In3Sn3Se8 (space group R-3m) | r2SCAN+rVV10 | mean atomic volume 28.4 Å³ per atom
MgHf₂ZrN₄ (space group Imma) | r2SCAN meta-GGA | C_abs/V of a small sphere in water (400–700 nm) 39 μm²/μm³ | C_abs/V of a small sphere in water (700–1350 nm) 8.4 μm²/μm³